Computed values

1. zirconium nitride [Fm3̄m, no. 225], Al diffusing by the vacancy mechanism, Zr-site substitutional–vacancy pair, vacancy also on the Zr site: RPBE on r2SCAN geometries (remark: the same calculation in r2SCAN missed its lab check) activation energy of diffusion at a fixed vacancy concentration 3.42 eV
2. amorphous SiO₂ with 4.1×10¹⁴ OH/cm², reaction O-H* + SiMe2(C2H4CF3)(NMe2) → O-SiMe2(C2H4CF3)* + HNMe2 (SiMe2(C2H4CF3)(NMe2) = (dimethylamino)dimethyl(3,3,3-trifluoropropyl)silane), 1.45 nm² periodic slab, gas held at 10 Pa: transition-state theory on r2SCAN+rVV10 (remark: this method missed its lab check on sticking probabilities; one patch of a glass that a learned potential made; the saddle may be that of another motion; the slab has a lower form) Arrhenius activation energy of the reaction from the adsorbed state (250 °C) 0.58 eV, log10 of the prefactor of the reaction from the adsorbed state in s⁻¹ (250 °C) 11.7, log10 of the rate constant of the reaction from the adsorbed state in s⁻¹ (250 °C) 6.0, log10 of the reverse rate constant in s⁻¹ (250 °C) 0.8, log10 of the reaction probability per collision (250 °C) -3.1
3. a-InGaZnO₄ with OH coverage of 6.9 nm⁻², Ga atom (in C2H6Ga; bonded to 2 C, and to 2 O of the surface) of reacted GaMe3 (split into C2H6Ga (on O) and CH3 (on Ga)), areal coverage of 0.86 per square nanometer: PBEsol ΔSCF on r2SCAN+rVV10 geometries (remark: its lab check passed, but had no case like this; one small patch, and a learned potential made the glass; the surface is metastable, as it has a lower form; its calibration, in a metal, may not carry over; other products may be lower) core-level Ga 2p3/2 binding energy (from the vacuum level of the adsorbate-free surface, calibrated to one measured line) 1121.63 eV
4. CH₂C(CH₂)O* dissociation to CH₂C(CH)O* + H* at the (111) surface of iridium: RPBE//rev-vdW-DF2 activation barrier from the adsorbed reactant 0.89 eV
5. Mo/N-terminated β-Mo₂N(001) with adsorbed MoN(CO)₃: rev-vdW-DF2 shortest bond from adsorbate Mo to surface N 2.30 Å, shortest bond from adsorbate Mo to surface Mo 2.71 Å, shortest bond from adsorbate C to surface Mo 2.15 Å, shortest bond from adsorbate O to surface Mo 2.19 Å, shortest bond from adsorbate N to surface Mo 1.81 Å, longest Mo-C bond length within the adsorbate 2.12 Å
6. silicon carbide [P6₃mc, no. 186], Bi_Si at the (4,4) quadruple Shockley stacking fault (4SSF) on (0001), polytype 4H, Zhdanov indices listed towards the silicon face, defect charge +1, with respect to its bulk h site on whichever side of the polar fault is lower in energy: r2SCAN (VASP) (remark: not checked against measurements; uncertain by about 0.01 eV from the potential step across the fault) site energy (0.9 Å from the fault's middle towards the anion face, in hexagonal stacking) 0.126 eV, site energy (1.6 Å from the fault's middle towards the cation face, in cubic stacking) 0.200 eV, site energy (3.5 Å from the fault's middle towards the anion face, in cubic stacking) 0.145 eV, site energy (4.1 Å from the fault's middle towards the cation face, in cubic stacking) 0.195 eV, site energy (13.5 Å from the fault's middle towards the anion face, in cubic stacking) 0.085 eV
7. the aqueous equilibrium [BiF2(H2O)5]⁺ ⇌ [BiF2(OH)(H2O)2] + 2 H2O + H⁺: ωB97M-V/SMD//B3LYP-D4 with 12 explicit outer waters plus a DLPNO-CCSD(T) correction found without them (remark: the same calculation in ωB97M-V/SMD missed its lab check; the method's mean absolute error on like measurements is 1.9 log units) pKa at 25 °C 1.3
8. Al(CH₃)Br* dissociation to Al(CH₃)* + Br* at the (110) surface of molybdenum: RPBE//rev-vdW-DF2 (remark: this method puts whole depositions too far uphill; a bond is so stretched that an adsorbate may be little more than its pieces) reaction energy (each species adsorbed separately) -0.36 eV
9. monoclinic ZrO2 [P21/c], N on O's site next to a vacancy of O, charge 0, spin 1/2, on the O site with 4 Zr at a mean 2.21 Å and the O site with 3 Zr at a mean 2.09 Å, about C1 symmetry, nucleus: Zr with 7 O at 2.06 to 2.28 Å, 3.39 Å from the atom with the most spin: HSE (remark: hardly checked against measurements for such a metal; much of the isotropic part may be the PAW potential's error; the isotropic part is numerically unsure by about 3 MHz; the orbital term is left out, and may be large; the isotropic part lacks core polarization) isotropic ⁹¹Zr hyperfine coupling a -8.84 MHz
10. diamond cubic Si [Fd-3m], Ge on Si's site next to interstitial Si, charge +1, spin 1/2, about Cs symmetry, nucleus: Si with 4 Si at 2.35 to 2.37 Å, 4.48 Å from the atom with the most spin, mean of 2 alike: HSE (remark: this charge is never the stable one; the isotropic part lacks core polarization) principal ²⁹Si hyperfine value (smallest in size) -58.9 MHz, principal ²⁹Si hyperfine value (middle in size) -59.1 MHz, principal ²⁹Si hyperfine value (largest in size) -66.3 MHz
11. amorphous GaZnO_x (Ga/Zn = 2/1), O atom (neighbours Ga at 1.84 Å (which has 3 O), Ga at 1.88 Å (4 O), Zn at 1.97 Å (4 O); 2.86 Å from the defect) at an O vacancy holding one H (charge 0; as H on metal; the missing O was bonded to 3 Ga; nearest metals Ga at 1.7 Å, Ga at 1.9 Å, Ga at 2.2 Å, Zn at 3.1 Å and Ga at 3.1 Å): HSE06 on r2SCAN geometries (remark: not checked against measurements; a learned potential made the glass; this form is never the stable one in HSE06) isotropic ¹⁷O hyperfine coupling -62.4 MHz, principal ¹⁷O hyperfine value (smallest in size) -48.6 MHz, principal ¹⁷O hyperfine value (middle in size) -49.1 MHz, principal ¹⁷O hyperfine value (largest in size) -89.5 MHz
12. SiO₂ on (001)-oriented Si, O dangling bond (backed by one Si) with F in place of the O (charge 0; 3.9 Å into the amorphous SiO2 from the interface; nearest its centre are F at 0.0 Å, Si at 1.6 Å and O at 2.6 Å) in a stack: PBEsol on HSE06 geometries (remark: atoms' shifts narrowly missed their lab check; one small model of the interface) initial-state Si 2p binding-energy shift caused by the defect (one atom 1.6 Å from the defect's centre) 0.52 eV, initial-state O 1s binding-energy shift caused by the defect (mean over 3 atoms 2.6 Å from the defect's centre) 0.24 eV, initial-state O 1s binding-energy shift caused by the defect (one atom 2.9 Å from the defect's centre) -0.34 eV, initial-state O 1s binding-energy shift caused by the defect (mean over 2 atoms 3.3 Å from the defect's centre) -0.09 eV, initial-state Si 2p binding-energy shift caused by the defect (one atom 3.4 Å from the defect's centre) -0.14 eV, initial-state O 1s binding-energy shift caused by the defect (one atom 3.5 Å from the defect's centre) 0.11 eV
13. brookite TiO2 with 1 Al for Ti and 1 P for Ti in 8 formula units, lowest-energy config. found, stress σ = 0: GGA-PBEsol (remark: the same calculation in r2SCAN+rVV10 missed its lab check; the brookite cell is partly reconstructed; these methods wrongly put other TiO2 phases below rutile; the brookite cell's phonons weren't tested) energy relative to the rutile phase -63.7 meV per formula unit
14. polar orthorhombic (Pca21) HfO2 with Gd on 12.5% of the cation sites, Ge on 6.25% of the cation sites and compensating vacancies on 3.12% of the O sites, stress-free, one quasi-random Hf26Gd4Ge2O62 cell, single domain, axis 1 the long one and 3 along the polarization as counted from fluorite: r²SCAN (remark: not checked against measurements) piezoelectric constant e33 -0.60 C/m², piezoelectric constant e31 -0.47 C/m², piezoelectric constant e32 -0.71 C/m², piezoelectric constant e15 0.17 C/m², piezoelectric constant e24 0.92 C/m²
15. bulk InAs (F-43m) in which 1.56% of the arsenic sites are occupied by selenium (impurity density 2.8×10²⁰ cm⁻³), ordered doping with neutral centers, lattice parameters constrained to undoped r2SCAN+rVV10 values, excluding spin-orbit coupling: TASK on r2SCAN geometries (remark: the same calculation in HSE06 missed its lab check; the sampled k-points may miss some valleys) rise of the absorption edge (undoped host with as many electrons in jellium) 1.221 eV, optical effective mass (undoped host with as many electrons in jellium) 0.255 m_e, unscreened plasma energy (undoped host with as many electrons in jellium) 1.23 eV
16. amorphous Al₂O₃ with 7.2×10¹⁴ OH/cm², reaction [CHO2]* + MoCl5 → Cl* + [CHO2]MoCl4* at a full inhibitor layer of HCOOH (bound by HCOOH + OH* → CHO2* + H2O; 4.5 per nm²), 1.11 nm² periodic slab, gas held at 10 Pa: transition-state theory on rev-vdW-DF2//r2SCAN+rVV10 (remark: not checked against measurements; an unconfirmed saddle; one patch of a glass that a learned potential made; the slab has a lower form; with estimated vibrations) log10 of the rate constant of the reaction from the adsorbed state in s⁻¹ (400 °C) 3.3